Calculations on a (100)-oriented surface of Ge2Rh2U (P4/nmm) (6.2 Å thick) with PBEsol+SOC (remark: not the ground state; doubtful: differences from other cells or methods may come from unequal k-meshes, smearings or other settings) yield a density of states within about 0.2 eV of the Fermi energy of 1.705 states/eV per atom and a largest orbital moment magnitude on any atom of 2.517 μB. Calculations on a sheet of VSn3SSe7 (Cm) (1 layer) with BEEF-vdW yield a density of states within about 0.2 eV of the Fermi energy of 0.263 states/eV per atom, a spin polarization P close to the Fermi level of 45.94 % and a maximum site-projected spin moment of 0.986 μB.